DFT results

With DFT (r2SCAN), we obtain for Ni2FeCr [I4/mmm] (remark: the magnetic order is undecided) a net magnetic moment μ of 0.0 μB per atom.
Calculations on MoFe2 [Fd-3m] with DFT (r2SCAN) yield a max. atomic moment of 2.67 Bohr magnetons, a spontaneous magnetization of 1.59 T, an absolute value of the spin polarization at EF of 31 % and an energy gain of the FM state over the most stable alternative spin configuration of 33.7 meV per magnetic atom.